Computed values

Within HISS, C on Si's site near the interface of SiO2 on Si0.75Ge0.25(001) strained to Si (depth in Si₀.₇₅Ge₀.₂₅ = 3.5 Å, relative to interface 1) (remark: one site in one model; shallow levels aren't counted) is found to have a charge state stable throughout the band gap of Si₀.₇₅Ge₀.₂₅ of 0.00 e.